HInSe (P1, no. 1) by HSE06+D3(BJ) => average volume per atom 23 Å^3/atom
AlH₅Rb₂ (P4/mmm, no. 123) by r²SCAN => density 2.428 g/cm^3, mean nearest-neighbour (NN) spacing 2.036 Å, cell parameter a 6.107 Å, c lattice constant 3.722 Å, mean Rb-site bond distance (CN = 10) 2.917 Å
C₃N₆Y₂ (C2/m, no. 12), (001) plane strained biaxially by +2.4% by r²SCAN => cell parameter a 14.64 Å, unit-cell edge length b 3.870 Å, c lattice constant 5.187 Å, density 3.391 g/cm^3, mean nearest-neighbour (NN) spacing 1.425 Å, shortest bond length from N to its first coordination sphere 1.211 Å
CHfN₃Ta₃ (Amm2, no. 38) by PBEsol => average volume per atom 11 Å^3/atom
Br₆K₂LuRb (R3, no. 146) by rev-vdW-DF2 => average volume per atom 39 Å^3/atom
Ba4H4IBr3 (I4mm) by r²SCAN => frequency of the lowest Γ-point optical mode (negative values denote imaginary frequencies) 59.88 cm^-1, ⟨ε_∞⟩ 3.780, n_avg (long-wavelength limit, mean over directions) 1.944, birefringence (n_e − n_o) -0.013
AgCa₃ (P6̄m2, no. 187) by r2SCAN+D3(BJ) (remark: doubtful) => average Fermi velocity 3.771 10⁵ m/s
Ca₂MgSe₃ (Cc, no. 9) by PBEsol => polycrystalline transverse sound velocity 1.407 km/s, Debye temperature from elastic constants 150.8 K